First-principles data

At the PBEsol level, ZrSi2 (Cmcm) shows an electronic DOS in a window of about ±0.2 eV centered on the Fermi energy of 0.222 states/eV per atom.